Computed values

intermediate that forms as HCl cleaves the Ge–Se bond of an aqueous GeH2(OH)-SeGeH3 cluster representing GeSe, 3 further explicit waters, etchant at 1 mol/L, its parts already together, associative path; at this point: adduct | B3LYP-D4/C-PCM | Ge-Se distance (bond to the leaving group) 2.395 Å | Ge-Cl distance (new bond) 2.793 Å | angle between the new bond and the bond to the leaving group 83 degrees
Int-2 in the acidic hydrolytic breaking of the germanium–selenium bond of GeH2(OH)–SeGeH3 (cluster model for GeSe) with aqueous H3O⁺, 3 further explicit waters, etchant at 1 mol/L, associative path; at this point: adduct | B3LYP-D4/C-PCM | Ge-Se distance (bond to the leaving group) 2.963 Å